Simulation summary

1. W native oxide, modeled as a-WO3 with 4.1 OH/nm², tricarbonyl(2,3-dimethylbutadiene)ruthenium adsorbed, 1.46 nm² supercell, gas pressure 10 Pa: transition-state theory on r2SCAN+rVV10 (remark: not checked against measurements; one patch of a glass that a learned potential made) log10 of the equilibrium fractional coverage by the intact molecule, ignoring reactions (250 °C) -7.1
2. single H2 molecule on free-standing 1L h-BN with a triangular N-centred four-atom vacancy whose 6 edge atoms are replaced by O: RPBE-D3(0) on r2SCAN+rVV10 geometries (remark: r2SCAN+rVV10 missed its lab check on the few such cases measured) adsorption energy (in its physisorption well, negative if bound) -0.085 eV
3. SiCl2(CH3)2 on Cu(111): optB88-vdW//rev-vdW-DF2 (remark: the same calculation in rev-vdW-DF2 missed its lab check on binding energies) harmonic free energy of adsorption at 10 Pa (200 °C) 0.65 eV, harmonic free energy of adsorption at 10 Pa (300 °C) 0.89 eV, harmonic free energy of adsorption at 10 Pa (400 °C) 1.12 eV
4. 2×1-reconstructed Ge(100) with both atoms of each dimer terminated by one H apiece, reaction Ge-H* + SiMe3(NMe2) → Ge-SiMe3* + HNMe2 (SiMe3(NMe2) = (dimethylamino)trimethylsilane), 1.28 nm² periodic slab model: r2SCAN+rVV10 length of the new Si-Ge bond in the product 2.40 Å
5. dissociative attachment process e + AuI2 → I + AuI⁻ in the gas phase: ωB97M-V//ωB97X-D3(BJ) (remark: not checked against measurements) thermochemical threshold energy at 0 K -0.38 eV
6. the reaction MoO2Cl2* + H* → MoO2Cl* + HCl* on Mo(110) precovered with 5.3 H per nm², 1.12 nm² cell: harmonic transition-state theory on RPBE//rev-vdW-DF2 (remark: it may split as it lands; only an estimate, as no saddle converged; may be too fast, as any rise to the separated fragments isn't counted) log10 of the forward rate constant in s⁻¹ (200 °C, per site at unit coverages) -14.3, log10 of the forward rate constant in s⁻¹ (300 °C, per site at unit coverages) -9.1, log10 of the forward rate constant in s⁻¹ (400 °C, per site at unit coverages) -5.5
7. amorphous InGaZnO_x (In/Ga/Zn molar ratio 1/3/6), O atom (bonded to 1 In, 1 Ga and 2 Zn at 1.87 to 2.47 Å), non-defective cell, melt-quench realization 1: DFT (r2SCAN) (remark: such values missed their lab check; a learned potential made the glass; the sign means little, as η is near 1) quadrupole coupling C_Q of ¹⁷O 2.99 MHz, field-gradient asymmetry η 0.94
8. a free-standing (110) film of 16 cation layers cut from zinc blende (F-43m) AlN, indexed on a 4.4 × 4.4 × 4.4 Å cell, bare: r2SCAN+rVV10 (remark: not checked against measurements; the k-mesh can miss a band edge) electron affinity (from the bulk band edge, mean of both faces) 2.55 eV